At the HSE06 on r2SCAN+rVV10 geometries level, terbium-doped Hf0.5Zr0.5O2 in the polar Pca2_1 phase, Tb on 18.8% of cation sites with compensating V_O on 4.69% of O sites (stress-free, one quasi-random Hf13Zr13Tb6O61 cell, uniform polarization reversal through the tetragonal structure) (remark: not checked against measurements; the polar phase is strongly distorted; a more distorted form of the stress-free polar phase is lower; the tetragonal structure is distorted; the reversed state isn't stable) shows a barrier toward the tetragonal phase of 5.4 meV per formula unit.

At the HSE06 on r2SCAN+rVV10 geometries level, polar orthorhombic (Pca21) Hf0.5Zr0.5O2 with Ga on 9.38% of the cation sites and V on 9.38% of the cation sites (stress-free, one quasi-random Hf13Zr13Ga3V3O64 cell, uniform polarization reversal through the tetragonal structure) (remark: not checked against measurements; the tetragonal structure is distorted; the reversed state isn't stable) shows a barrier toward the tetragonal phase of 5.0 meV per formula unit.

According to HSE06 on r2SCAN+rVV10 geometries, barium-doped Hf0.5Zr0.5O2 in the polar Pca2_1 phase, Ba on 3.12% of cation sites with compensating V_O on 1.56% of O sites ((111) film at -2% biaxial strain, one quasi-random Zr16Hf15BaO63 cell, uniform polarization reversal through the tetragonal structure) (remark: not checked against measurements; the tetragonal structure is distorted; the reversed state isn't stable) has a barrier toward the tetragonal phase of 23.4 meV per formula unit.

According to r2SCAN+rVV10, europium-doped Hf0.5Zr0.5O2 in the polar Pca2_1 phase, Eu on 18.8% of cation sites with compensating V_O on 4.69% of O sites (stress-free, one quasi-random Hf13Zr13Eu6O61 cell, uniform polarization reversal through the tetragonal structure) (remark: not checked against measurements; the polar phase is strongly distorted; a more distorted form of the stress-free polar phase is lower; the tetragonal structure is distorted; the reversed state isn't stable) has a barrier toward the tetragonal phase of 4.8 meV per formula unit.